Simulation summary

formula	space group	system	theory	result
hcp magnesium	No. 194	dilute P impurity	DFT (PBEsol)	heat of solution of P on Mg's site -0.10 eV; heat of solution of P on Mg's site at saturation 1.54 eV; change of volume by one atom of P on Mg's site -14.2 Å³
Cu3TaSeS3	R3m	(10-11) surface	r2SCAN meta-GGA	surface energy 0.49 J/m²
NiCu$_3$Al$_4$	No. 229	-	r2SCAN meta-GGA	formation energy -0.33 eV per atom
SnTa$_2$O$_6$	No. 2	-	r2SCAN meta-GGA	density 6.98 g/cm³; cohesive energy 6.67 eV/atom